Simulation summary

r²SCAN gives La2IrPdGe4 [Amm2] a number of 4d electrons per palladium atom in filled states of 9.2, a mean energy of the filled palladium 4d states measured from the Fermi level of -3.86 eV, a number of 4s electrons per germanium atom in filled states of 1.4, a mean energy of the filled germanium 4s states measured from the Fermi level of -8.82 eV, a number of 4p electrons per germanium atom in filled states of 2.7 and a mean energy of the filled germanium 4p states measured from the Fermi level of -3.11 eV.